First-principles data

Crystal & Symmetry & Case & Functional & Remark & Result \\
\hline
bismuth ruthenium iron oxide Bi$_{2}$RuFeO$_{6}$ & R3, rhombohedral & - & r2SCAN+rVV10 & not the ground state & D(E) averaged from about 0.4 eV below to about 0.4 eV above E$_{F}$ 0.479 states/eV per atom; spin polarisation of the electronic states near the Fermi level 31.56 %; highest spin magnetic moment among all atomic sites 3.730 μB \\
ordered HfSe$_{0.5}$Te$_{1.5}$ & P3m1, trigonal & Bi dopant on a Te site (site 3 of 3), substituted fraction x = 1/12 & r2SCAN+rVV10 & - & D(E) averaged from about 0.4 eV below to about 0.4 eV above E$_{F}$ 0.363 states/eV per atom \\
barium platinum antimonide BaPtSb & P$\bar{6}$m2, hexagonal & neutral Sb self-interstitial, 24-atom supercell & WC & - & D(E) averaged from about 0.4 eV below to about 0.4 eV above E$_{F}$ 0.427 states/eV per atom \\
TiZrCN & R3m, rhombohedral & Hf dopant on a Zr site, substituted fraction x = 1/7 & rev-vdW-DF2 & - & D(E) averaged from about 0.4 eV below to about 0.4 eV above E$_{F}$ 0.303 states/eV per atom \\
Li-Rh-Pt-Ga compound Li$_{2}$RhPtGa$_{4}$ & R$\bar{3}$m, rhombohedral & neutral vacant Li site, 32-atom supercell & DFT-PBE & - & D(E) averaged from about 0.4 eV below to about 0.4 eV above E$_{F}$ 0.355 states/eV per atom \\
B2 TiCo & Pm$\bar{3}$m, cubic & - & rSCAN & doubtful & D(E) averaged from about 0.4 eV below to about 0.4 eV above E$_{F}$ 1.276 states/eV per atom \\
NbWS$_{2}$Se$_{2}$ & P$\bar{6}$m2, hexagonal & - & r2SCAN+rVV10 & - & D(E) averaged from about 0.4 eV below to about 0.4 eV above E$_{F}$ 0.368 states/eV per atom \\
W$_{3}$GeSi$_{5}$ & Fmm2, orthorhombic & - & DFT-PBEsol & - & D(E) averaged from about 0.4 eV below to about 0.4 eV above E$_{F}$ 0.152 states/eV per atom \\
MgAl3 & P63/mmc & - & DFT (r2SCAN) & - & D(E) averaged from about 0.4 eV below to about 0.4 eV above E$_{F}$ 0.357 states/eV per atom; maximum zone-centre vibrational frequency of the computational cell 328.0 cm⁻¹; mixing energy relative to Mg and Al in the P63/mmc structure 2.163 meV atom⁻¹ \\
In$_{4}$Sb$_{3}$N & P$\bar{4}$3m, cubic & - & DFT (LDA) & doubtful & D(E) averaged from about 0.4 eV below to about 0.4 eV above E$_{F}$ 0.341 states/eV per atom \\
niobium vanadium arsenide Nb$_{3}$V$_{3}$As$_{2}$ & R32, rhombohedral & - & rev-vdW-DF2 & - & D(E) averaged from about 0.4 eV below to about 0.4 eV above E$_{F}$ 0.662 states/eV per atom \\
molybdenum titanium sulfide MoTi$_{3}$S$_{8}$ & Cmmm, orthorhombic & - & DFT (r2SCAN) & - & D(E) averaged from about 0.4 eV below to about 0.4 eV above E$_{F}$ 0.485 states/eV per atom \\
Nb$_{4}$C$_{2}$PS & P$\bar{6}$m2, hexagonal & neutral vacant S site, +2.4% biaxial strain in the (0001) plane, 32-atom supercell & DFT-PBE & - & D(E) averaged from about 0.4 eV below to about 0.4 eV above E$_{F}$ 0.404 states/eV per atom \\
NbW3Se8 & Pmm2 & - & rVV10 & - & D(E) averaged from about 0.4 eV below to about 0.4 eV above E$_{F}$ 0.323 states/eV per atom \\
WSiC$_{2}$ & P6$_{3}$mc, hexagonal & neutral Si-on-C antisite (next to 1 Si and 3 W), 32-atom supercell & DFT-PBEsol & - & D(E) averaged from about 0.4 eV below to about 0.4 eV above E$_{F}$ 0.398 states/eV per atom \\
Hf2Ti2AlN3 & P63/mmc & - & RPBE & - & D(E) averaged from about 0.4 eV below to about 0.4 eV above E$_{F}$ 0.281 states/eV per atom \\
hafnium tantalum selenide HfTaSe$_{4}$ & P$\bar{3}$m1, trigonal & - & DFT-PBE & - & D(E) averaged from about 0.4 eV below to about 0.4 eV above E$_{F}$ 0.345 states/eV per atom \\
lithium barium sodium silicide Li$_{4}$BaNaSi$_{2}$ & Pmm2, orthorhombic & - & DFT (r2SCAN) & doubtful & D(E) averaged from about 0.4 eV below to about 0.4 eV above E$_{F}$ 0.413 states/eV per atom \\
Ge$_{3}$C$_{2}$S$_{2}$ & P3, trigonal & - & DFT (r2SCAN) & - & D(E) averaged from about 0.4 eV below to about 0.4 eV above E$_{F}$ 0.142 states/eV per atom \\
CuAlTe$_{2}$ (copper aluminum ditelluride) & R$\bar{3}$m, rhombohedral & - & DFT-PBEsol & - & D(E) averaged from about 0.4 eV below to about 0.4 eV above E$_{F}$ 0.394 states/eV per atom \\
In3Sn & I4/mmm & - & DFT-PBE & - & D(E) averaged from about 0.4 eV below to about 0.4 eV above E$_{F}$ 0.467 states/eV per atom; maximum zone-centre vibrational frequency of the computational cell 101.7 cm⁻¹; direction-averaged Drude plasma frequency 8.840 eV; intraband plasma frequency ω$_{p}$ (E ∥ ab) 8.579 eV; unscreened plasma frequency along c 9.338 eV; orientation-averaged ρλ product 8.432 10⁻¹⁶ Ω m² \\
Si4C3Ge & P-43m & neutral C vacancy, 64-atom cell & DFT-PBE & doubtful & D(E) averaged from about 0.4 eV below to about 0.4 eV above E$_{F}$ 0.095 states/eV per atom \\
A15 Nb3Pb & Pm-3n & neutral H interstitial, 32-atom cell & DFT-PBEsol & - & D(E) averaged from about 0.4 eV below to about 0.4 eV above E$_{F}$ 1.066 states/eV per atom \\
Co-Al compound Co$_{2}$Al$_{5}$ & P6$_{3}$/mmc, hexagonal & neutral Co self-interstitial, 28-atom supercell & TPSS & - & D(E) averaged from about 0.4 eV below to about 0.4 eV above E$_{F}$ 0.379 states/eV per atom \\